Calculated properties

SrAuAl3 (I4mm, tetragonal) by PBEsol => density of states within about 0.2 eV of the Fermi level 0.378 states/eV per atom, shear modulus (Hill average) 39.41 GPa, Young's modulus (Hill average) 100.3 GPa, elastic constant C11 121.4 GPa, elastic constant C12 31.96 GPa, elastic constant C13 60.62 GPa
SnGe2O6 (P-31m, trigonal) by SevenNet-l3i5 (machine-learned potential) => bulk modulus 183 GPa
PdNi2InSb (P3m1, trigonal) by HSE06 => density of states within about 0.2 eV of the Fermi level 0.380 states/eV per atom
ScYAl2N4 (P2/m, monoclinic) by WC => hole mass (harmonic mean over directions) 0.453 m_e